DFT results

amorphous HfO2 with 6.7 OH per nm², reaction [C4H9S]* + Hf(NO3)4 → NO3* + [C4H9S]Hf(NO3)3 at a full inhibitor layer of butanethiol (bound by BuSH + OH* → C4H9S* + H2O; 3.3 per nm²), less one molecule per cell,, 1.19 nm² cell
functional: ωB97M-V//r2SCAN+rVV10
remark: not checked against measurements; one patch of a glass that a learned potential made
reaction energy to the fully separated products, referenced to the separated reactants: 0.95 eV